Calculated properties

Formula  System  Theory  Remark  Quadrupole coupling C_Q of ¹¹⁵In [MHz]
amorphous InGaZnO4 (a-InGaZnO4)  In atom (bonded to 6 O; to 5 O without the defect; 3.78 Å from the defect) at interstitial H (charge -1; as a hydroxyl; nearest metals In at 2.6 Å, Zn at 2.6 Å, Ga at 2.7 Å, Ga at 2.8 Å and In at 3.0 Å)  LAK on r2SCAN geometries  such values missed their lab check, which had only other elements; a learned potential made the glass; metals trap two of the electrons, and in HSE06 such forms are almost never as stable as charge +1; includes a lasting rearrangement of the glass  283